Calculated properties

ordered PbS0.25Se0.25Te0.5 in #166; PET-MAD-S 1.6 (machine-learned potential); elastic constant C44: 36.80 GPa; Poisson's ratio (Hill average): 0.281; longitudinal speed of sound in a polycrystal: 3.096 km/s; transverse speed of sound in a polycrystal: 1.708 km/s; elastic Debye temperature: 179.3 K
Co2LaSi2Zr in #164; MACE-MPA-0 (machine-learned potential); elastic constant C44: 52.53 GPa; highest zone-centre vibration of the computed cell: 316.5 cm⁻¹; Poisson's ratio (Hill average): 0.282; longitudinal speed of sound in a polycrystal: 5.605 km/s; transverse speed of sound in a polycrystal: 3.089 km/s; elastic Debye temperature: 391.1 K